Simulation summary

crystal  system  functional  remark  result
interstitial O in amorphous InGaZnO4  at a site where it rests at charge 0 as a peroxide ion, with O bonded to Ga at 1.98 Å, Zn at 2.23 Å, In at 2.25 Å, and O bonded to Ga at 1.97 Å, Zn at 2.43 Å  DD-PBE0  a learned potential made the glass; not checked against measurements, and a related check on crystals missed; a single hole may be bound too weakly; one site in one model  (0/-) thermodynamic transition level below the conduction band edge 1.62 eV; (-/2-) thermodynamic transition level below the conduction band edge 1.89 eV; (0/-) thermodynamic transition level above the valence band edge 1.81 eV; (-/2-) thermodynamic transition level above the valence band edge 1.54 eV
amorphous SiO$_2$ with a surface OH density of 4.1 nm⁻²  band of the O-H stretch of OH bonded to Si (one mode per cell) at the reacting site after the step O-H* + O-MoCl4* → (O)2MoCl3* + HCl (earlier: MoCl5 binds at O-H and loses Cl as HCl), A$_{cell}$ = 1.5 nm²  rev-vdW-DF2  not checked against measurements; one small patch, and a learned potential made the glass; the product may have lower forms  absolute IR intensity A per cell (E-field perpendicular to the surface) 17 km/mol